DFT results

| Crystal | System | Method | Remark | Hf 4f7/2 chemical shift referenced to the substrate's own Hf 4f7/2 line [eV] | Initial-state contribution to the Hf 4f7/2 core-level shift relative to the substrate peak [eV] | ΔBE_final(Hf 4f7/2) vs. substrate peak [eV] |
|---|---|---|---|---|---|---|
| clean monoclinic HfO2(001) surface | surface Hf atom (bonded to 6 O, and to Cl of the adsorbate; 1.1 Å below the adsorbate-free surface's top heavy atom) beside intact adsorbed BCl3, surface coverage 0.95 nm⁻² | r²SCAN ΔSCF on r²SCAN+rVV10 geometries | its lab check passed, but had no case like this; the surface is metastable, as it has a lower form; at best metastable, as a reacted form is lower; a bond of the surface opens; less sure for a transition metal in a compound | -0.26 | -0.41 | 0.15 |